Crystal & Space group & Case & Theory & Result \\
\hline
Ti₂AsPSe₈ & C2/m & - & r2SCAN+D3(BJ) & near-Fermi-level density of states (DOS, window half-width ≈ 0.4 eV) 0.356 states/eV per atom; ΔE_mix vs. P2/m TiAsSe₄ and P2/m TiPSe₄ 1.722 meV/atom \\
CuPt₃Sc₂Si₄ & P4̄m2 & neutral Sc-on-Pt antisite defect (Sc(Pt)) (5-fold site), 40-atom cell & DFT (r2SCAN) & near-Fermi-level density of states (DOS, window half-width ≈ 0.4 eV) 0.410 states/eV per atom \\
HfZr6N7 & C2/m & neutral N vacancy (site 3 of 4), 28-atom cell & r2SCAN+D3(BJ) & near-Fermi-level density of states (DOS, window half-width ≈ 0.4 eV) 0.317 states/eV per atom \\
Ca₄Sr₃ & I4/mmm & - & hybrid DFT (HSE06) & near-Fermi-level density of states (DOS, window half-width ≈ 0.4 eV) 1.089 states/eV per atom \\
Nb₅Ge & Cmmm & neutral vacancy on the Nb sublattice (V(Nb)) (site 1 of 3), 24-atom cell & hybrid DFT (HSE06) & near-Fermi-level density of states (DOS, window half-width ≈ 0.4 eV) 0.664 states/eV per atom \\
Rh3Cu & I4/mmm & Ag substituting for Cu, 10% Ag & DFT (LDA) & near-Fermi-level density of states (DOS, window half-width ≈ 0.4 eV) 1.494 states/eV per atom \\
FeB-type TiSi & - & - & DFT (r2SCAN) & near-Fermi-level density of states (DOS, window half-width ≈ 0.4 eV) 0.371 states/eV per atom \\
AgF₃ & Im3̄ & - & DFT (r2SCAN) & near-Fermi-level density of states (DOS, window half-width ≈ 0.4 eV) 0.249 states/eV per atom \\